{"compound": "B-Nb2O5", "space_group": "C2/c", "system": "substitutional Be on the Nb site", "method": "r²SCAN", "remark": "this charge state isn't settled", "Be site-projected magnetic moment inside the PAW augmentation sphere, defect charge +2 [μB]": 0.00, "Be site-projected magnetic moment inside the PAW augmentation sphere, defect charge 0 [μB]": -0.01}